Calculated properties

According to GGA-PBEsol, rhombohedral scandium aluminate in R3 has a lattice constant a of 5.148 Å and a unit-cell parameter c of 13.51 Å.

According to PBE+D3(BJ), a sheet of TiSnSe4 in P2/m (1 layer) has a cleavage energy E_cl of 0.42 J/m2.

According to GGA-PBE, trigonal hafnium tungsten aluminum carbide Hf2W2AlC3 in P-3m1 has a lattice constant a of 3.212 Å and a unit-cell parameter c of 23.92 Å.

At the MACE-MPA-0 (machine-learned potential) level, Ag2Cr3Se5STe in P31m (remark: doubtful: the cell and its end members may not have kept one structure) shows a ΔH_mix relative to Ag2Cr3S6Te (P-62m) and Ag2Cr3Se6Te (P-62m) of -5.930 meV per atom.

According to PBE+D3, the (100) facet of cubic Li-Ag-Cd compound Li2AgCd in F-43m (d_slab = 6.9 Å) (remark: doubtful) has an electronic density of states near the Fermi level (within about 0.2 eV) of 0.467 states/eV per atom.

According to PBE+D3(BJ), niningerite (magnesium sulfide) has a calculated min. direct gap of 3.723 eV.

According to LAK, the neutral O self-interstitial (O_i) in rutile-type zirconia (24-atom simulation cell, Zr-rich chemical potentials) (remark: doubtful: it includes the strain energy of another functional's geometry) has a ΔE_f of 6.95 eV.

According to GGA-PBE, orthorhombic BiO2ScSe in Cmcm has a harmonic average of the effective mass of holes over crystal directions of 0.485 m_0 and a highest phonon frequency at q = 0 for the cell used in the calculation of 593.9 cm-1.

At the PBE+D4 level, a 2D sheet of monoclinic Bi4SSe3Te2 in C2/m (1-layer) shows a calculated min. direct gap of 1.116 eV.

At the HSE06@PBE level, the (11-20) facet of rhombohedral PbSeSnTe in R3m (d_slab = 8.8 Å) shows an ionization potential of 4.82 eV.

At the PET-OMAD-S (machine-learned potential) level, orthorhombic yttrium germanide YGe3 in Cmcm shows an atomic volume of 20.0 Å³ per atom.

According to r²SCAN, the (10-10) facet of hexagonal molybdenum mononitride in P6_3/mmc (d_slab = 4.9 Å) (remark: doubtful: it includes the strain energy of another functional's geometry) has a specific surface energy of 2.09 J/m2.

At the GGA-PBEsol level, a Hf atom occupying a Sc lattice site (Hf_Sc) in C15 Ni2Sc (doped with 25% hafnium) (remark: doubtful: the average over energy may be far from the value at the Fermi level itself, and can even change the other way) shows an electronic density of states near the Fermi level (within about 0.4 eV) of 0.753 states/eV per atom.

At the PBE+D3(BJ) level, a sheet of Hf2S3Se in Cm (1 layer) shows a mean nearest-neighbour distance of 2.564 Å, a thickness d from the bottommost to the topmost atom of 3.085 Å, a lattice constant a of 3.644 Å and a lattice constant b of 6.305 Å.

According to r²SCAN, tetragonal CsF4H2K in I422 has a heat of formation of -2.38 eV per atom.

At the r²SCAN level, tetragonal Pt-Ag-Au compound PtAg2Au3 in P4mm shows an electronic density of states near the Fermi level (within about 0.4 eV) of 0.325 states/eV per atom.

According to r²SCAN, a neutral Pd-on-Si antisite (next to 2 Ni, 2 Pd and 5 Ru) in Ru4PdNi3Si4 in Pm (24-atom cell) has an electronic density of states near the Fermi level (within about 0.4 eV) of 0.763 states/eV per atom.

According to GGA-PBEsol, the (11-20) facet of trigonal ClCr2N in P3m1 (d_slab = 9.4 Å) has an E_vac − E_F of 4.60 eV.

According to PBE0@PBE, the (010) facet of orthorhombic Ge3Si2Sn in Imm2 (hydrogen-terminated film, 6.1 Å thick) has an ionization potential of 4.92 eV.

At the GGA-PBEsol level, the (010) surface of NaNO2 in Imm2 (10.8 Å film) shows a specific surface energy of 0.35 J/m2.

According to GGA-PBEsol, hexagonal Br3CsI3Mg2Rb in P-6m2 has an electron effective mass m* of 0.29 m_0.

According to GGA-PBEsol, Pb substituting for Al in Ga3AlN4 in Pm (1 in 4) has a net spin magnetisation per cell of 0.925 μB and a largest atomic spin magnetic moment of 0.140 μB.

At the MACE-MPA-0 (machine-learned potential) level, orthorhombic Mn-Co-Pd compound MnCoPd2 in Pmmm (remark: without LO-TO splitting) shows a top zone-centre optical mode of 201 cm-1.

At the DFT-LDA level, a Br atom occupying a Te lattice site (Br_Te) in rhombohedral platinum telluride PtTe in R-3m (substituted fraction x = 1/14) shows an electronic density of states near the Fermi level (within about 0.4 eV) of 0.448 states/eV per atom.